Simulation summary

| compound | system | theory | remark | peak absorption cross section at the oxygen K edge (1st peak out of 3) [Mb] | maximum cross-section σ_max of O K-edge absorption peak 2 of 3 [Mb] | O K-edge XANES peak cross-section (peak 3 of 3) [Mb] |
|---|---|---|---|---|---|---|
| low-density a-InGaZnO4 (ρ = 5.24 g/cm³) | O atom (of a hydroxyl; neighbours Zn at 2.03 Å (which has 4 O), Zn at 2.08 Å (4 O), Zn at 2.10 Å (4 O); H at 0.966 Å; 0.97 Å from the defect) at interstitial H (charge +1; as a hydroxyl; nearest metals Zn at 2.7 Å, Zn at 2.7 Å, Zn at 2.7 Å, Zn at 3.5 Å and In at 3.8 Å), 1 eV line broadening, absolute energy scale set by the measured peak of ZnO | r2SCAN with a full core hole | not checked against measurements; a learned potential made the glass | 1.73 | 0.53 | 0.50 |